Computed values

crystal	symmetry	case	theory	remark	m*<sub>DOS</sub> (all valleys, 300 K) [m0]	effective DOS at room temperature [×10¹⁹ per cm³]	modeled Seebeck coefficient at a carrier concentration of 1 × 10¹⁸ cm⁻³ and 300 K [μV/K]	highest model-predicted power factor (PF) at room temperature [μW/(cm K²)]	ε<sub>∞</sub>	static dielectric constant
2H-silicon carbide	-	conduction electrons	PBEsol on HSE06 bands	-	0.56	1.0	-370	79	6.40	9.9
MgZnSe<sub>2</sub>	P-4m2	conduction electrons	PBEsol on HSE06 bands	-	0.17	0.18	-230	4.1	5.00	7.8
C	Fd-3m	electrons	PBEsol on HSE06 bands	The power factor isn't converged with the carriers' mesh of wavevectors	1.6	5.1	-490	500	5.30	5.3
BN	F-43m	electrons	PBEsol on HSE06 bands	The power factor isn't converged with the carriers' mesh of wavevectors	0.86	2.0	-440	160	4.20	6.5
CuPN<sub>2</sub>	I-42d	conduction electrons	PBEsol on HSE06 bands+SOC	-	0.39	0.62	-320	18	5.70	10.1
α-alumina	R-3c	holes	PBEsol on HSE06 bands+SOC	-	4.5	24	670	17	3.00	9.5
HfZrO4	P21	holes	PBEsol on HSE06 bands+SOC	-	2.6	10	560	3.5	4.60	24.9
chalcopyrite zinc silicon arsenide	-	holes	PBEsol on HSE06 bands+SOC	-	0.36	0.53	320	19	10.9	12.5
chalcopyrite magnesium silicon phosphide	-	conduction electrons	PBEsol on HSE06 bands	-	0.34	0.50	-310	11	7.70	10.3
cubic cadmium telluride	-	conduction electrons	PBEsol on HSE06 bands+SOC	-	0.098	0.077	-190	9.8	7.30	10.4
Ga<sub>3</sub>AlP<sub>4</sub>	P-43m	conduction electrons	PBEsol on HSE06 bands+SOC	-	1.3	3.8	-460	35	8.70	10.8
2H-molybdenum ditelluride	P6<sub>3</sub>/mmc	conduction electrons	PBEsol on HSE06 bands+SOC	-	1.8	6.1	-500	30	14.3	15.6
chalcopyrite silver gallium sulfide	I-42d	holes	PBEsol on HSE06 bands+SOC	The power factor isn't converged with the carriers' mesh of wavevectors	1.1	2.8	470	6.0	6.00	9.0
zinc-blende ZnSe	-	holes	PBEsol on HSE06 bands+SOC	-	0.99	2.5	450	9.8	6.20	9.3
cubic cadmium selenide	F-43m	holes	PBEsol on HSE06 bands+SOC	-	1.1	2.8	480	11	6.40	9.9
Mg<sub>3</sub>CdTe<sub>4</sub>	P-43m	conduction electrons	PBEsol on HSE06 bands+SOC	-	0.18	0.19	-250	4.8	5.40	7.9